First-principles data

reaction Si(SiH₃)F₂-SiH₃ + F⁻ (Si-Si cleavage, aqueous, Si cluster model), 2 further explicit waters, etchant at 1 mol/L, associative path by r2SCAN-D4/SMD//B3LYP-D4 (remark: this method missed its lab check; the change with temperature is unreliable) => log10 k (Eyring, per bond, k in s⁻¹, 80 °C, 1 M etchant) 4.1
rhombohedral lithium niobate (R3c, rhombohedral), Pb dopant on a Li site by G₀W₀@r2SCAN + r2SCAN relaxation energies (remark: spin-orbit coupling matters here, and is left out; the host's gap is unsure; not converged with the cell's size; not checked against measurements) => transition level ε(+3/+1) measured from the VBM 2.63 eV
monoclinic HfO₂(1̄11) hydroxylated to 2.3 bridged and 2.3 terminal OH groups/nm², surface Hf atom (bonded to 6 O, and to O of the adsorbate; 1.9 Å below the adsorbate-free surface's top heavy atom; one of 2 alike) beside the adsorbed product of the step W(CO)6 → W(CO)5* + CO, coverage 0.76 per nm² by PBEsol ΔSCF on r2SCAN+rVV10 geometries (remark: its lab check passed, but had no case like this; the product may have lower forms; less sure for a transition metal in a compound) => ΔEB(Hf 4f7/2) relative to the substrate line 0.16 eV
oxygen at the symmetric [001] tilt boundary Σ13 (510) of bcc tungsten, 1.3 solute atoms per nm² by RPBE (remark: the same calculation in r2SCAN missed its lab check) => most negative segregation energy among the sites, from the most stable site in bulk W (negative = attractive) -3.15 eV
the reaction cyclo[CCH(O)CH2CH2CCHCHCH2]* → cyclo[CCH(O)CH2CH2CCHCHCH]* + H* on Rh(100) by r2SCAN+rVV10//rev-vdW-DF2 (remark: the same calculation in rev-vdW-DF2 missed its lab check) => energy barrier for the surface reaction from the adsorbed initial state 0.54 eV
initially bare Ru(10-10), after adsorbing 17.4 N per nm², removal of one surface atom as Ru(g), 0.92 nm² cell by rev-vdW-DF2//r2SCAN+rVV10 (remark: not checked against measurements; a rebuilt layer, which a real surface needn't reach; an upper bound; r2SCAN+rVV10's magnetism here may be an artefact) => minimum removal energy over the sites sampled, any ligands coming from the surface 8.05 eV
reaction Ir(C2H4)2(acac)* → Ir(C2H4)(acac)* + C2H4* on Ir(111) precovered with 15.5 Zn per nm², 1.61 nm² cell, acac: acetylacetonate by rev-vdW-DF2 (remark: this method missed its lab check on clean surfaces' barriers; it binds differently on the clean surface; the clean surface's value is doubtful) => transition-state destabilization relative to the clean surface, both energies referenced to the gas (positive = less stable) 2.11 eV
amorphous In-Ga-Zn-O (In:Ga:Zn = 3:2:1), O atom (bonded to 2 In and 1 Ga at 1.90 to 2.16 Å), defect-free, quenched sample 4 by LAK on r2SCAN geometries (remark: such values missed their lab check; a learned potential made the glass) => nuclear quadrupole coupling constant C_Q of ¹⁷O 3.62 MHz